Formula & Space group & System & Method & Result \\
\hline
AlHf3N5 & No. 162 & - & r²SCAN & net magnetic moment μ 0.00 μ_B/atom \\
TlGd4Al3Ta2O16 & Cc & - & r²SCAN+rVV10 & formation energy per atom -3.39 eV/atom \\
Ni2Cu2Zn3Sn & No. 122 & (110) facet & the study of adsorption in HSE06+D4 (starting from r²SCAN's structures) & hydrogen adsorption energy E_ads at the HSE06-D4 level -0.46 eV \\
SbAsSeS2 & P21/c & - & r²SCAN+D4 & modulus of elasticity in shear 13 GPa; elastic modulus (E) 31 GPa \\
Li3La3W2O12 & No. 230 & - & r²SCAN & compression modulus 126 GPa \\
LaBiO4 & No. 15 & (12-1) facet & HSE06, as a correction to r²SCAN & E_vac − E_VBM (HSE06) 7.25 eV; electron affinity χ calculated with HSE06 4.79 eV \\
Mg8Zn3GaSe12 & No. 8 & - & r²SCAN & effective electron mass mn* in the direction of lowest mass 0.25 mₑ; largest principal value of the conduction-band effective mass tensor 0.96 mₑ; vertical energy gap from the conduction band edge to the next band up 0.58 eV; closest approach in energy of the next band to the lowest conduction band in the vicinity of the CBM 0.57 eV; magnitude of the exchange splitting of the conduction band edge 0.00 eV; mh* along the lightest direction 0.44 mₑ \\
Li3GeBO5 & No. 33 & neutral germanium vacancy (VGe) & r²SCAN & vacancy-induced change in total magnetic moment 0.00 Bohr magnetons \\
Sr2MnO3 & No. 62 & - & r²SCAN+U & density ρ 5.01 g/cc; decomposition energy (negative if stable) 74 meV/atom \\
NbN (niobium nitride) & No. 225 & (001) facet & r²SCAN & E_surf 1.22 J/m^2 \\
Zr4TiC5 & R-3m & - & r²SCAN & elongation ratio of the Wulff shape 1; flatness of the crystal's equilibrium form 1; average surface energy of the equilibrium crystal shape 1.63 J/m^2; formation energy at a particle size of 5 nm -0.769 eV/atom; Wadell sphericity of the Wulff polyhedron 0.81 \\
RhPt2 & No. 63 & - & r²SCAN+rVV10 & modulus of elasticity in shear 99 GPa; elastic modulus (E) 263 GPa \\
CaCuP & P63/mmc & - & r²SCAN & density ρ 4.08 g/cc; decomposition energy (negative if stable) -133 meV/atom; cohesive energy per atom 4.13 eV/atom \\
MgMoO4 (magnesium molybdate) & No. 148 & - & r²SCAN+rVV10 & net magnetic moment μ 0.00 μ_B/atom \\
CsTa24Si6Te24 & No. 83 & - & r²SCAN+rVV10 & formation energy per atom -0.60 eV/atom \\
RaHfS3 & No. 140 & - & HSE06 & calculated Eg^dir 1.85 eV \\